Formula  System  Functional  Remark  ¹⁷O C_Q [MHz]  EFG tensor asymmetry
a-InGaZnO4 (low density, 4.75 g/cc)  O atom (bonded to 3 Ga; to 1 In and 3 Ga without the defect; 3.65 Å from the defect) at interstitial H (charge -1; as H on metal; nearest metals Zn at 1.6 Å, In at 2.1 Å, Zn at 2.1 Å, Ga at 3.0 Å and In at 3.2 Å)  r²SCAN  such values missed their lab check; a learned potential made the glass; usually not the lowest form at this charge  4.93  0.30